Calculated properties

alpha-Si3N4 (P31c), Te substituting for Si (site 2 of 2), 1 in 12 / rVV10 (remark: doubtful: it includes the strain energy of another functional's geometry) / substitution energy: 7.9 eV
Se2TaTe2 (Pma2, No. 28) / r2SCAN+rVV10 (remark: doubtful: it includes the strain energy of another functional's geometry) / mixing energy relative to TaTe4 and TaSe4 in the P4/mcc structure: -6.678 meV per atom